According to DFT-PBEsol, Pt₆FeV₂ (P6̄2m) (remark: not the ground state) has a calculated band gap of 0.00 eV.

At the DFT-PBEsol level, the (100) CrMo₃C₄ surface (Imm2) (film 4.3 angstroms in thickness) shows a work function of 4.31 eV.

According to DFT-r2SCAN, the (010) surface of InAlPAs (Cm) (10.2 Å film) has an electron affinity of 4.20 eV.

According to DFT (LDA), indium at the magnesium position in Zn₂CdMgSe₄ (Pmm2) (sublattice concentration 1/4) has a calculated widest gap near the Fermi level of 0.742 eV and a calculated gap between filled and empty levels of 0.000 eV.

According to HSEsol, the (112̄0) TiSrSb₂ surface (R3̄m) (film 4.1 angstroms in thickness) (remark: doubtful: this k-mesh is coarse for a metal) has an ionization potential of 4.47 eV.

At the DFT-HSE06 level, neutral antisite titanium on the zirconium sublattice in Ti₂ZrHfAs₂ (I4mm) (30-atom supercell) shows a density of states within about 0.4 eV of the Fermi level of 0.423 states/eV per atom.

According to r2SCANh, a neutral vacant fluorine site in ZnCaRb₂F₆ (Fm3̄m) (40-atom supercell) has a calculated widest gap near the Fermi level of 4.547 eV, a calculated gap between filled and empty levels of 1.734 eV, a net spin moment of the cell of 1 μB and a largest spin moment on one atom of 0.117 μB.

At the DFT-r2SCAN level, the (101̄0) Mo₃W₅ surface (R32) (film 8.2 angstroms in thickness) shows a surface energy of 3.61 J/m2.